Calculated properties

| formula | space group | method | result |
|---|---|---|---|
| KReF8 | No. 129 | HSE | theoretical smallest direct gap 3.68 eV; theoretical band gap including spin-orbit coupling 3.63 eV; theoretical minimum vertical band gap in the presence of SOC 3.67 eV |
| Na2PuSnCl8 | No. 10 | r2SCAN+rVV10 | theoretical smallest direct gap 0.19 eV; theoretical band gap including spin-orbit coupling 0.18 eV |